| Formula | Symmetry | Case | Method | Remark | Result |
|---|---|---|---|---|---|
| HfTi₂N₃ | P3̄m1 | - | r2SCAN | - | density 8.53 g/cm³; energy above competing phases 31 meV/atom; states at Fermi level 0.36 per eV per atom |
| Mg₂Mn₃O₈ | P6₃mc | ion: O, by: vacancy, directions: 1 | r²SCAN+U (on a learned potential's structures, which DFT didn't relax again where its forces were small, with any size correction from that potential's own relaxations) | here with no correction for the supercell's size | migration barrier for O by vacancies along the easiest path 1.67 eV |
| Ga₂SiSe | I4̄2d | interstitial boron atom | the study of a defect (r²SCAN, against HSE06's band edges) | - | defect's formation energy in mid-gap, under the growth that favours it 3.39 eV; interstitial's formation energy in mid-gap, from its element 3.34 eV |
| U₂ScNi₉ | R3m | - | r2SCAN | - | spin polarisation of the current, negative for the minority spin 0.00 %; lowest plasma frequency of any direction 1.02 eV; highest plasma frequency of any direction 1.07 eV; resistivity times mean free path 43.0 10⁻¹⁶ Ω m²; resistivity times mean free path, along the best axis 41.1 10⁻¹⁶ Ω m²; resistivity times mean free path, along the worst axis 47.5 10⁻¹⁶ Ω m² |
| Sc₅CN₄ | I4/m | (310) slab | r²SCAN+rVV10 | - | surface energy 1.56 J/m2 |
| Ba2GaGeP | P21/m | - | the study of doping limits (r²SCAN, against HSE06's band edges) | - | n-type doping limit below the conduction-band bottom -0.56 eV; p-type doping limit above the valence-band top -0.12 eV |
| Ba₃In₂O₅F₂ | I4/mmm | - | r²SCAN, without spin-orbit coupling, over all directions | - | mean electron mass 0.36 m_e |
| TaV₂C | Cmcm | (130) slab | r2SCAN | - | work function 4.46 eV |
| NaZn₄As₃ | R3̄m | - | r2SCAN | - | calculated band gap 0.40 eV |
| LaCCl | C2/m | - | r²SCAN+D4 | - | shear modulus 15 GPa; Young's modulus 39 GPa |
| UAuGa₅ | P4/mmm | - | r2SCAN | - | calculated band gap 0.00 eV |
| Heusler Ru2MnSi | Fm-3m | (110) surface | RPBE | - | adsorption energy of H by RPBE -0.568 eV |
| Eu₇Er₈TiTe₁₆ | R3̄m | - | r²SCAN+rVV10 | 4f moments left out | net moment 0.28 μB/atom |
| RaB₂O₄ | Pbcn | - | HSE06 | - | calculated band gap 5.99 eV |
| XA-type Fe₂CoSi | - | (110) slab | RPBE | - | adsorption energy of H by RPBE -0.67 eV; adsorption energy of CH3 by RPBE 0.50 eV; adsorption energy of H less that of CH3 by RPBE -1.18 eV |
| ZrPd | Cmcm | - | r2SCAN | - | shear modulus 37 GPa; Young's modulus 103 GPa |